DFT results

An In atom (with a share of the trapped electrons; neighbours O at 2.10, 2.19, 2.22 and 2.27 Å; nearest metal Ga at 2.71 Å; 1.64 Å from the defect) at an O vacancy holding one H (charge -1; as H on metal; the missing O was bonded to 1 In and 2 Ga; nearest metals Ga at 1.6 Å, In at 1.6 Å, Ga at 2.2 Å, In at 3.1 Å and Ga at 3.6 Å) in amorphous InGaZnO4 (cooled at 3 K/ps) was studied in HSE06 on r2SCAN geometries (remark: such values missed their lab check, which had only other elements; a learned potential made the glass; metals trap two of the electrons, and in HSE06 such forms are almost never as stable as charge +1), where its ¹¹⁵In nuclear quadrupole coupling constant (C_Q) equals -152 MHz and its electric-field-gradient (EFG) asymmetry η equals 0.69.